Computed values

Formula, Symmetry, Theory, Result
Rh3In, Pm-3m, DFT-PBEsol, lowest ω_opt(Γ) (< 0 if imaginary) 126.3 cm^-1; electron-phonon coupling constant λ 0.542; electronic mean free path ℓ at 300 K 3.822 nm
Pt7In, Fm-3m, DFT (LDA), ΔEf -0.19 eV atom⁻¹